{"compound": "Hf4N", "space_group": "#221", "method": "r2SCAN meta-GGA", "density [g/cm³]": 13.32, "energy above competing phases [meV/atom]": 82, "cohesive energy [eV/atom]": 6.81, "states at Fermi level [per eV per atom]": 0.86}